First-principles data

Compound & Space group & Case & Theory & MFA antiferromagnetic transition temperature T_N by energy-mapping analysis [K] & Curie-Weiss temperature from energy mapping [K] & Width of the magnon spectrum from mapping the energies of magnetic orders onto a spin model [meV] & Spin-wave velocity (total-energy mapping) [km/s] \\
\hline
CoCa$_2$TeO$_6$ & P2$_1$/c, no. 14 & transition: Néel & r2SCAN+U fit to orders & 19 & -36 & 5 & 3.0 \\